crystal & space group & system & method & shortest Be–O interatomic distance [Å] & radial force constant of the shortest Be–O pair [eV/Å²] & distance from Be to each of its 2nd to 4th closest O neighbours [Å] & k$_{stretch}$(Be–O) for the 2nd–4th closest O atoms to Be [eV/Å²] & d(Be–O) for the 5th nearest O atom [Å] & spring constant along the line from beryllium to the 5th closest oxygen atom [eV/Å²] \\
\hline
ZnInGaO$_{4}$ & R3m & point defect Be$_\text{Zn}$, ordered model, charge q = 0 & r2SCAN & 1.71 & 2.0 & 1.75 & 0.9 & 2.76 & -0.8 \\